compound  space group  case  method  electron affinity [eV]
BaCl2  -  (001) film, thickness ≈ 9 Å, Br substituted for the outermost Cl  DFT-HSE06  1.5
Mg2AsI  R3m, rhombohedral  (11-20)-oriented surface, 4.5 Å thick  DFT-PBE  3.3
rock-salt TlBr  Fm-3m  (001) surface, 13.5 Å film  DFT-PBE  2.8
monoclinic In2Ge2O7  -  (110)-oriented surface, 15.7 Å thick  DFT-PBEsol  5.7